Calculated properties

We ran LDA+U on Pa-site Gd (Gd_Pa) in fluorite PaO2 (1 in 8) and found that its density of states within about 0.4 eV of the Fermi level is 1.004 states/eV per atom, its spin polarisation near the Fermi level is -1.37 %, its net spin moment of the cell is 6.888 μB and its largest spin moment on one atom is 6.860 μB.